{"compound": "trigonal Sc2Ir3Ga", "space_group": "No. 164", "system": "Zn on the Ga site (Zn_{Ga}), 1/6 substitution", "method": "r2SCAN", "DOS within ~0.4 eV of EF [states/eV per atom]": 0.196}
{"compound": "orthorhombic LuScS2Br2", "space_group": "No. 25", "system": "two-dimensional (2D) nanosheet, 1 monolayer", "method": "rVV10", "directionally averaged hole effective mass (harmonic mean) [m₀]": 0.456}
{"compound": "monoclinic RbLiZnO2(100) surface", "space_group": "No. 12", "system": "14.3 Å slab", "method": "r2SCAN", "ionization potential (IP) [eV]": 2.89}
{"compound": "orthorhombic CuBiTe3", "space_group": "No. 36", "method": "HSE06", "lattice parameter a [Å]": 4.464, "b [Å]": 19.69, "c [Å]": 7.384, "calculated density [g/cm^3]": 6.707, "mean nearest-neighbour (NN) spacing [Å]": 2.718, "average distance d_avg from Cu to the 4 nearest atoms [Å]": 2.609}
{"compound": "trigonal Sr3Ga3Ge2TaO14", "space_group": "No. 150", "method": "M05-2X", "calculated largest eigenvalue gap in the neighborhood of the Fermi level [eV]": 8.831, "calculated HOMO-LUMO energy gap ΔEHL [eV]": 8.831}
{"compound": "cubic TiTaW2", "space_group": "No. 216", "method": "PBEsol", "lowest zone-centre optic mode frequency (negative when imaginary) [cm^-1]": 148.1}
{"compound": "orthorhombic KCaCl3", "space_group": "No. 63", "method": "GW (G0W0@r2SCAN)", "calculated largest eigenvalue gap in the neighborhood of the Fermi level [eV]": 8.560, "calculated HOMO-LUMO energy gap ΔEHL [eV]": 8.560}
{"compound": "tetragonal TaCo4Al3", "space_group": "No. 139", "system": "Zn on the Al site (Zn_{Al}) (site 2 of 2), 1/12 substitution", "method": "PBEsol", "DOS within ~0.4 eV of EF [states/eV per atom]": 0.523, "largest single-site spin moment (m_max) [μB]": 0.586}
{"compound": "LaYS3", "space_group": "P21/m", "system": "(110) surface, 10.6 Å film", "method": "r2SCAN+SOC", "calculated VBM–CBM gap [eV]": 1.84}
{"compound": "WPt6Ni", "space_group": "P4/mmm", "system": "neutral Pt vacancy (next to 8 Pt and 4 W), 32-atom cell", "method": "r2SCAN", "remark": "doubtful", "total spin moment per cell [μB]": 6.03}
{"compound": "orthorhombic CaZnO2", "space_group": "No. 62", "system": "Bi on the Ca site (Bi_{Ca}), 1/8 substitution", "method": "r2SCAN", "lattice parameter a [Å]": 5.632, "b [Å]": 3.220, "c [Å]": 10.81, "⟨dNN⟩ (dopant site, 7-fold coordination) [Å]": 2.481, "relative change in volume per atom [%]": 3.076}
{"compound": "tetragonal Ir5CuAl4(110) surface", "space_group": "No. 123", "system": "4.2 Å slab", "method": "r2SCAN", "mean nearest-neighbour (NN) spacing [Å]": 2.538, "film thickness (nucleus to nucleus) [Å]": 2.410, "shortest interatomic contact [Å]": 2.500}